Calculated properties

Task: estimate the HSE06 hybrid DFT result for Sc3Zr (space group #187).
Answer: ΔEf 0.00 eV per atom